a-SiO2 slab with a trimethylsilyloxy surface density of 2.1/nm² and a surface OH density of 2.1/nm², etch step (*O)3Si(OSi(CH3)3) + HF(g) + H2O(g) → (*O)2SiF(OSi(CH3)3) + *OH + H2O(g) (HF breaking the Si-O back bond, with H2O as the proton's relay), initial d(Si-O) = 1.59, 1.61, 1.65, 1.65 Å at the reacting Si, 1.61 Å bond broken, cell area 1.45 nm² by r2SCAN+rVV10 (remark: one patch of a glass that a learned potential made; one site of one small amorphous model; the saddle covers only part of the step; charges from the smooth valence density) → net atomic charge of the reacting Si in the TS from Bader analysis 3.25 e, net atomic charge of the reacting F in the TS from Bader analysis -0.86 e
W(110) surface, no adsorbates or surface termination groups, reaction F* + SiF3* → SiF4 (ligand's removal by a reducing agent's fragment; following SiF4 → SiF3* + F*; the grafted Si is bonded to three W of the surface), 1.13 nm² supercell by r2SCAN+rVV10 (remark: the saddle covers only part of the step) → QTAIM (Bader) charge of the reacting Si atom at the transition state 2.17 e